{"compound": "LuFe4Ge2", "space_group": "P42/mnm", "method": "DFT (r2SCAN)", "Ge 4s orbital occupancy per atom": 1.4, "occupied Ge 4s band centre relative to EF [eV]": -9.58, "Ge 4p orbital occupancy per atom": 3.3, "occupied Ge 4p band centre relative to EF [eV]": -3.71}